Calculated properties

1. H-terminated Si(110) (one H per top Si atom) with 3.2 H per nm² additionally adsorbed, lateral cell area of 1.25 nm²: r2SCAN+rVV10 (remark: a rebuilt layer, which a real surface needn't reach; from a provisional projection) mean H-Si ICOHP (added H bonded to 1 Si) -6.17 eV, mean H-Si bond order ICOBI (added H bonded to 1 Si) 0.94